Simulation summary

initially bare MgO(100), then modified (O replaced by 2 F: 5.7 per nm²), recoil ejection of Mg from the surface, kick along the outward normal to the Mg atom, which has 3 Mg-O and 2 Mg-F bonds to the surface and lies 2.27 Å below the highest atom, 1.41 nm² cell at 0 K, one trajectory after a recoil of 13.92 eV by r2SCAN molecular dynamics => maximum attractive force on the departing Mg atom 5.44 eV/Å, vertical rise Δz of Mg at maximum force 1.61 Å, zenith angle of the direction of travel as the ejected Mg clears the surface 24 °, surface-parallel component of the Mg kinetic energy at escape 0.16 eV, total kinetic energy of the slab atoms at the moment the Mg comes clear 1.15 eV, maximum atomic displacement in the slab as the Mg atom clears the surface 0.66 Å